| Crystal | Symmetry | System | Method | Remark | Largest shift of a host atom [Å] |
|---|---|---|---|---|---|
| In2AlN3 | R3 | neutral Cu interstitial, 24-atom cell | r2SCAN | - | 0.283 |
| RbCuCl3 | C2/c | neutral Li interstitial, 40-atom cell | r2SCAN | doubtful: the cell, or its vacuum, may be too small for this result | 2.404 |
| La$_9$ScSn$_2$ | No. 123 | neutral interstitial La, 24-atom simulation cell | PBEsol | doubtful: the result may have an error that comes from the set-up or the analysis | 2.172 |
| NiAuAgIn$_2$ | No. 156 | neutral B in an interstitial position, 30-atom simulation cell | PBEsol | - | 2.206 |
| YAlO$_2$S | No. 99 | neutral O vacancy defect, 40-atom simulation cell | HSE06 | - | 0.039 |
| ordered In$_{0.375}$Ga$_{0.625}$N | No. 8 | neutral H in an interstitial position, 32-atom simulation cell | r2SCAN | - | 0.246 |
| ordered Cd$_{0.75}$Zn$_{0.25}$S | No. 160 | neutral interstitial Zn, 32-atom simulation cell | r2SCAN | - | 0.358 |
| W$_2$Ru$_5$Co | No. 38 | neutral O in an interstitial position, 32-atom simulation cell | r2SCAN | - | 0.278 |
| MnFe$_{14}$Ge | No. 65 | neutral Fe vacancy defect (site 6 of 6), 32-atom simulation cell | r2SCAN | - | 0.250 |
| Cu$_3$AsS$_4$ | No. 215 | neutral Cl in an interstitial position, 32-atom simulation cell | r2SCAN | - | 2.640 |
| LaFeAl$_{11}$ | No. 2 | neutral interstitial La, 26-atom simulation cell | r2SCAN | - | 1.923 |
| AgCuIn$_2$Sn$_2$S$_8$ | No. 44 | neutral interstitial Sn, 28-atom simulation cell | PBEsol | - | 2.228 |
| Fe$_5$Co$_3$B$_8$ | No. 6 | neutral B vacancy defect (site 3 of 8), 32-atom simulation cell | PBEsol | - | 0.070 |
| YPdAs | No. 129 | neutral N in an interstitial position, 24-atom simulation cell | r2SCAN | - | 0.255 |
| WMo$_2$VTe$_8$ | No. 187 | neutral interstitial Mo, 36-atom simulation cell | r²SCAN+rVV10 | - | 0.376 |
| PtNb$_2$Se$_6$ | No. 12 | neutral O in an interstitial position, 27-atom simulation cell | r²SCAN+D3(BJ) | - | 0.897 |
| Hf$_2$SnSb$_3$ | No. 115 | neutral C in an interstitial position, 24-atom simulation cell | r2SCAN | - | 0.169 |
| Ta$_2$NbMoB$_4$ | No. 38 | neutral He in an interstitial position, 24-atom simulation cell | r2SCAN | - | 0.125 |
| CuIn | No. 194 | neutral B in an interstitial position, 24-atom simulation cell | r2SCAN | - | 2.425 |
| BaFeS$_2$O$_8$ | No. 147 | neutral interstitial Fe, 36-atom simulation cell | r2SCAN | - | 1.247 |
| GaP | R-3m | neutral H interstitial, 28-atom cell | r2SCAN | - | 0.598 |
| Pb$_5$Sn$_3$SSe$_7$ | No. 6 | neutral interstitial Sn, 32-atom simulation cell | r2SCAN | - | 2.191 |
| ordered HfSe$_{1.75}$Te$_{0.25}$ | No. 156 | neutral interstitial Te, 36-atom simulation cell | r²SCAN+D3(BJ) | - | 0.799 |
| Ba$_8$Bi$_5$Se | No. 82 | neutral interstitial Ba, 28-atom simulation cell | r2SCAN | - | 0.453 |
| GaAl$_5$P$_5$As | No. 6 | neutral interstitial Al, 24-atom simulation cell | r2SCAN | - | 1.665 |
| Y2GaSi2 | P4/mbm | neutral H interstitial, 30-atom cell | r2SCAN | - | 0.183 |
| In$_3$N$_2$P | No. 1 | neutral interstitial P, 24-atom simulation cell | r2SCAN | - | 0.750 |
| Ba$_3$Nb$_4$O$_{12}$ | No. 229 | neutral H in an interstitial position, 38-atom simulation cell | r2SCAN | - | 0.318 |
| Sr6Mg2N | Fm-3m | neutral Sr interstitial, 36-atom cell | r2SCAN | - | 1.182 |
| CrWNb2C2 | P4mm, tetragonal | neutral interstitial carbon, supercell of 24 atoms | r2SCAN | - | 0.274 |
| Mg$_4$RhPd$_2$Au | No. 166 | neutral Au vacancy defect, 32-atom simulation cell | r2SCAN | - | 0.062 |
| Zr$_2$N | No. 164 | neutral H in an interstitial position, 27-atom simulation cell | r2SCAN | - | 0.024 |